Computed values

Crystal, Symmetry, System, Theory, Result
Ga₂PtIrBa, "P4/nmm, #129", "neutral Ga-on-Ir antisite defect, cell size N_atoms = 30", GGA-PBEsol, "near-Fermi-level density of states (DOS, window half-width ≈ 0.4 eV) 0.497 states/eV per atom"
Nb4RuRhAl6, P-3m1, -, MS1, E_form -0.6 eV per atom
GaSc₂Y₃N₆, "Cm, #8", "neutral Sc-on-Y antisite defect (site 3 of 3), cell size N_atoms = 36", revPBE0, calculated largest gap near E_F 2.451 eV; calculated energy gap between occupied and unoccupied states 2.451 eV
Al₅Nb₃, "P4/mmm, #123", "Pb substitutional on Al (next to 6 Al and 6 Nb), site fraction 1/20", r²SCAN+SOC, ΔE_sub 2.2 eV
ordered Ga₀.₆₂₅Al₀.₃₇₅P₀.₂₅As₀.₇₅, "Pm, #6", -, r²SCAN0, calculated largest gap near E_F 2.814 eV; calculated energy gap between occupied and unoccupied states 2.814 eV
Cu₃Pt₂Co₃, "Pmmm, #47", -, r²SCAN, "near-Fermi-level density of states (DOS, window half-width ≈ 0.4 eV) 0.507 states/eV per atom; spin polarization P close to the Fermi level -53.25 %; largest local spin magnetic moment μ_spin 2.128 μ_B"
Al₇Cu₂Sc₃, "C2/m, #12", "Ge substitutional on Al (6-fold site), site fraction 1/21", r²SCAN, "near-Fermi-level density of states (DOS, window half-width ≈ 0.4 eV) 0.365 states/eV per atom"
RuMg₂H₆, "Fm3̄m, #225", "(111) face, thickness t = 15.2 Å", r²SCAN, CBM depth below vacuum 2.0 eV
PtNbS₃Se, "Pm, #6", -, r²SCAN+D3(BJ), a-axis lattice constant 5.693 Å; lattice parameter b 3.475 Å; cell parameter along the c axis 5.917 Å
PbFCl-type calcium hydride chloride, "P4/nmm, #129", "Br substitutional on Cl, site fraction 1/16", optPBE-vdW, calculated largest gap near E_F 4.014 eV; calculated energy gap between occupied and unoccupied states 4.014 eV
InVNbC, "P3̄m1, #164", "Ta substitutional on Nb, site fraction 1/8", r²SCAN, "near-Fermi-level density of states (DOS, window half-width ≈ 0.4 eV) 0.553 states/eV per atom"
Al₃Ga₂CuY₃, "P6̄2m, #189", -, vdW-DF2, "near-Fermi-level density of states (DOS, window half-width ≈ 0.2 eV) 0.461 states/eV per atom"